DFT results

DFT-r2SCAN predicts that cleavage through a sheet of Cd on Al sites in the (10-10) plane of AlN (space group P63mc) (wurtzite structure, 1.62 Cd per nm² or 1 per 4 primitive cells of the plane, neutral cell, cut between atomic planes 1.79 Å apart, with Al and N outermost on both sides) (remark: not checked against measurements) has a change in rigid work of separation per Cd atom relative to the pure crystal of -1.99 eV, a theoretical cohesive strength for rigid-block separation of 41.2 GPa and a relative change in peak traction with respect to the pure crystal of -7.5 %.